Simulation summary

silica, primary O recoil, α-quartz type, PKA coordinated by 2 Si, 180-atom supercell, 0 K, recoil direction [-0.02 0.02 0.01 -1], 43° from the direction to a bonded neighbor, impact parameter 1.1 Å with the Si atom 1.2 Å ahead
functional: r2SCAN molecular dynamics
remark: this method missed its lab check in oxides
threshold displacement energy for any permanent damage: 21.6 eV
displacement threshold T<sub>d</sub> for generating any Frenkel pair: 21.6 eV

GaAs [F-43m], recoiling As atom, bonded to 4 Ga, 144-atom cell at 0 K, kicked along [-0.2 -1 -0.57], 29° from pointing at a bonded neighbour, on a line that passes 1.2 Å from the Ga atom 2.1 Å ahead
functional: r2SCAN molecular dynamics
remark: not checked against measurements
threshold displacement energy for any permanent damage: 21.6 eV
displacement threshold T<sub>d</sub> for generating any Frenkel pair: 23.7 eV

AlN [P63mc], recoiling Al atom, wurtzite structure, bonded to 4 N, 192-atom cell at 0 K, kicked along [0.78 0.11 -0.89 -1], 52° from pointing at a bonded neighbour, on a line that passes 1.0 Å from the Al atom 4.2 Å ahead
functional: r2SCAN molecular dynamics
remark: not checked against measurements
threshold displacement energy for any permanent damage: 41.0 eV
displacement threshold T<sub>d</sub> for generating any Frenkel pair: 41.0 eV

alumina, primary Al recoil, structure: corundum, PKA coordination: 6 O, cell: 190 atoms, temperature: 0 K, recoil angle to [0001]: ~3°, angle from head-on to a bonded neighbor: 46°, impact parameter: 0.1 Å (Al atom 2.6 Å ahead)
functional: r2SCAN molecular dynamics
remark: this method missed its lab check in oxides
threshold displacement energy for any permanent damage: 26.0 eV